## In-Ga-O in the amorphous phase (In:Ga at. ratio 1:5), Ga atom (bonded to 5 O at 1.89 to 1.98 Å), pristine, quenched model 4
DFT-r2SCAN results
remark: such values missed their lab check; a learned potential made the glass
⁷¹Ga C_Q: 26.0 MHz
quadrupolar asymmetry parameter η_Q: 0.55

## amorphous Ga₂O₃ (a-Ga₂O₃), Ga atom (bonded to 5 O; 3.42 Å from the defect) at interstitial H (charge -1; as H on metal; nearest metals Ga at 1.7 Å, Ga at 1.8 Å, Ga at 2.6 Å, Ga at 2.9 Å and Ga at 3.2 Å)
HSE06 on r2SCAN geometries results
remark: such values missed their lab check; a learned potential made the glass; usually not the lowest form at this charge
⁷¹Ga C_Q: 18.7 MHz

## Ga-Zn-O in the amorphous phase (Ga:Zn at. ratio 5:1), Ga atom (bonded to 5 O at 1.87 to 2.04 Å) (the lower in coupling of 2 such), pristine, quenched model 7
DFT-r2SCAN results
remark: such values missed their lab check; a learned potential made the glass
⁷¹Ga C_Q: -17.9 MHz
quadrupolar asymmetry parameter η_Q: 0.86

## Ga-Zn-O in the amorphous phase (Ga:Zn at. ratio 1:1), Ga atom (neighbours O at 1.81, 1.82, 1.83 and 1.86 Å; nearest metal Zn at 2.81 Å; 2.29 Å from the defect) at interstitial H (charge +1; as a hydroxyl; nearest metals Ga at 2.3 Å, Ga at 2.3 Å, Zn at 2.4 Å, Ga at 2.7 Å and Zn at 3.0 Å)
HSE06 on r2SCAN geometries results
remark: such values missed their lab check; a learned potential made the glass; includes a lasting rearrangement of the glass
⁷¹Ga C_Q: -15.0 MHz
quadrupolar asymmetry parameter η_Q: 0.46